{"formula": "hexagonal Ba₃MoN₃", "sg": "P6₃/m", "xc": "r²SCAN", "formation enthalpy [eV per atom]": -0.91}
{"formula": "rhombohedral CaCdFeTaO₆", "sg": "R3", "xc": "r2SCAN+U", "computed smallest direct gap [eV]": 2.81}
{"formula": "cubic Ba₃Au₂Al₂O₅", "sg": "I2₁3", "xc": "G0W0 from r2SCAN (with r2SCAN's spin-orbit coupling added)", "computed spin-orbit-corrected G0W0 minimum direct gap [eV]": 3.37, "computed minimum direct gap minus fundamental gap from G0W0 with spin-orbit coupling [eV]": 0.11}
{"formula": "Cu2CdGeTe4", "sg": "I-42m", "xc": "r2SCAN+rVV10", "formation enthalpy [eV per atom]": -0.20}
{"formula": "RuTa2O6", "sg": "P42/mnm", "xc": "r²SCAN", "density [g/cc]": 8.96, "energy relative to competing phases [meV/atom]": 80, "E_coh [eV per atom]": 6.88}
{"formula": "triclinic Bi₂Hg₄TaF₁₂", "sg": "P1", "xc": "r2SCAN+rVV10", "volume [Å³/atom]": 18.0}
{"formula": "monoclinic LiMgBS₃", "sg": "Cc", "xc": "HSEsol", "optical permittivity ε_opt": 4.11, "lowest zone-centre optical mode frequency [cm⁻¹]": 62, "highest zone-centre vibrational frequency including the LO shift [cm⁻¹]": 942}
{"formula": "TaCuSi", "sg": "I4/mmm", "case": "(110) surface", "xc": "r²SCAN", "electron work function [eV]": 4.70}